Y2Sc4AlN7 in R-3m, neutral N vacancy (site 2 of 4), 42-atom cell, from the pure elements by HSE06 (remark: doubtful: it includes the strain energy of another functional's geometry) → defect formation energy 3.65 eV
CoPt8 in I4/mmm, (100) surface, 12.4 Å film by r²SCAN → vacuum work function 5.20 eV
chalcopyrite zinc tin phosphide, Cu-on-Sn substitution, 1/8 substitution by r²SCAN → computed largest spacing between adjacent energy levels near the Fermi level 1.108 eV, computed gap between the highest occupied and lowest unoccupied levels 0.000 eV; vs lab value: ZnSnP2 (chalcopyrite, I-42d): band gap 1.45 eV (300 K, direct, undoped)
V$_5$Cr$_4$Ni (101) surface in P4/mmm, 11.3-Å-thick slab by PBEsol → vacuum work function 3.82 eV